First-principles data

gas-phase proton-transfer reaction SiH2Cl2 + N2H4 → SiH2ClNHNH2 + HCl by transition-state theory with Eckart tunneling on PW6B95-D3(BJ)//ωB97X-D3(BJ) (remark: the same calculation in ωB97M-V missed its lab check on rates) -> log10(k∞/cm³ molecule⁻¹ s⁻¹) at 100 °C -18.8, log10(k∞/cm³ molecule⁻¹ s⁻¹) at 200 °C -17.8, log10(k∞/cm³ molecule⁻¹ s⁻¹) at 300 °C -17.1, log10(k∞/cm³ molecule⁻¹ s⁻¹) at 400 °C -16.6
water-induced Sn–O bond scission in aqueous Sn(OH)3-OSn(OH)3 (a molecular model of SnO2), 4 extra explicit H2O, pure water, hydrolysis reaction by LC-ωPBE-D3(BJ)/SMD//B3LYP-D4 (remark: this method missed its lab check; includes the metal's uptake of water; the metal may hold too few waters; forms with a further bridge, which can be much lower, were left out) -> Gibbs free energy of association of the separated reactants into the reactant complex at 25 °C -70.5 kJ mol⁻¹, ΔG(separated reactants → TS) at 25 °C for Sn–O rupture -25.1 kJ mol⁻¹, G(product complex) − G(separated reactants) at 25 °C -46.8 kJ mol⁻¹